Task: estimate the PBE0-D3(BJ)/SMD//B3LYP-D4 with no outer waters result for the aqueous conversion of [Pb(C2H7NO)(OH)]⁺ (distorted trigonal pyramidal, singlet, ligand bound by 1 alcohol OH and 1 amine N, protonated at coordinated alcohol O) to [Pb(C2H6NO)(H2O)]⁺ (trigonal pyramidal, singlet, ligand bound by 1 alcohol O and 1 amine N) (balanced by liquid water; ligand, in any protonation state: ethanolamine) (remark: not checked against measurements).
Answer: Gibbs energy change under standard-state conditions at 25 °C -3.4 kJ/mol

Q: What does HSE06 ΔSCF give for an O atom (bonded to 1 Ga at 1.96 Å and 3 Zn at 1.98 to 2.15 Å; 2.4 Å from the defect's centre; 4.3 Å into the amorphous InGaZn4O7 from the interface) at an O vacancy (charge 0; 2.0 Å into the amorphous InGaZn4O7 from the interface) in a stack of non-crystalline HfO<sub>2</sub> layer over a non-crystalline InGaZn<sub>4</sub>O<sub>7</sub> underlayer (remark: atoms' shifts narrowly missed their lab check; one small model of the interface; includes a wider rearrangement of the stack; atoms move off their sites)?
A: The XPS binding-energy shift of O 1s from the same atom's defect-free value is 0.17 eV.